Computed values

Crystal, System, Method, Remark, Minimum energy thermochemically required for the reaction at 0 K [eV]
gas-phase dissociative ionization e⁻ + ZnMe(NHtBu) → Zn(NHtBu) + CH3⁺ + 2 e⁻, -, PBE0-D3(BJ)//ωB97X-D3(BJ), not checked against measurements, 13.14
F⁺ fragment ion production via e⁻ + SnFCl2 → SnCl2 + F⁺ + 2e⁻ in the gas phase, -, ωB97M-V//ωB97X-D3(BJ), not checked against measurements, 20.31
the gas-phase dissociative electron attachment e⁻ + B(CH2tBu)Cl2 → BCl2⁻ + CH2tBu, -, r2SCAN-D4//ωB97X-D3(BJ), not checked against measurements, 2.92
polar dissociation of an isolated AsO(OH) molecule to As(OH)⁺ and O⁻ by electron impact, -, CCSD(T)//ωB97X-D3(BJ), not checked against measurements, 12.67
gas-phase dissociative electron attachment e⁻ + RhCp(thf) → RhCp⁻ + THF, thf: tetrahydrofuran, PBE0-D3(BJ)//ωB97X-D3(BJ), not checked against measurements, 0.10
the gas-phase dissociative electron attachment e⁻ + NiHI → NiH + I⁻, -, r2SCAN-D4//ωB97X-D3(BJ), not checked against measurements; an electronic state is unsure, -0.42
F⁺ fragment ion production via e⁻ + PtOF → PtO + F⁺ + 2e⁻ in the gas phase, -, CCSD(T)//ωB97X-D3(BJ), not checked against measurements; a ground state's spin is unsure, 21.09
gas-phase dissociative ionization e⁻ + HfCpF → HfF + Cp⁺ + 2 e⁻, -, PBE0-D3(BJ)//ωB97X-D3(BJ), not checked against measurements, 12.59